[DFT-r2SCAN] a-InGaZnO4, Zn atom (bonded to 4 O; 2.54 Å from the defect) at interstitial H (charge +1; as a hydroxyl; nearest metals Ga at 2.5 Å, Zn at 2.5 Å, Zn at 2.5 Å, Zn at 2.6 Å and Ga at 3.0 Å) (remark: such values missed their lab check; a learned potential made the glass): ⁶⁷Zn quadrupole coupling C_Q (eQV_zz/h) = 26.1 MHz, EFG asymmetry parameter η = 0.34